Simulation summary

RPBE predicts that F GB diffusion in fcc Ir (along the Σ3(112)[1-10] STGB) (remark: the same calculation in r2SCAN missed its lab check) has a migration barrier of the pair of substitutional F and a vacancy on Ir sites (along [1-10]) of 1.77 eV, a migration barrier of the pair of substitutional F and a vacancy on Ir sites (along [11-1]) of 2.04 eV, a migration barrier of the interstitial F (along [1-10]) of 0.76 eV and a migration barrier of the interstitial F (along [11-1]) of 2.46 eV.